Computed values

| Compound | System | Method | Remark | net per-cycle Rh growth at 100 °C [atoms/nm²] | net per-cycle Rh growth at 200 °C [atoms/nm²] | net per-cycle Rh growth at 300 °C [atoms/nm²] |
|---|---|---|---|---|---|---|
| Rh(100) substrate under thermal ALD cycles of Rh(MeCp)(chd) followed by HCOOH | doses: 10 Pa for 2 s then 100 Pa for 10 s, with 5 s purges, chd: 1,3-cyclohexadiene | a mean-field microkinetic model on r²SCAN+rVV10//rev-vdW-DF2 (worse than guessing on published processes) | this model missed its lab check; the model has no sink for the precursor's carbon, so any that stays limits growth; no growth of Rh, with solid C favoured; that may be false, as this functional puts deposition too far uphill | 0.00 | 0.00 | 0.0098 |